DFT results

ordered ScSe₀.₇₅S₀.₂₅ in Cmmm by PBEsol → shear modulus 47 GPa, Young's modulus 121 GPa
LaNb₂O₆ in C2/m by r²SCAN → shear modulus 61 GPa, Young's modulus 159 GPa
N₂Nb₂Zr in R-3m by r²SCAN → shear modulus 75 GPa, Young's modulus 205 GPa
Fe₃Ni₅ in Cmmm by r²SCAN → shear modulus 93 GPa, Young's modulus 241 GPa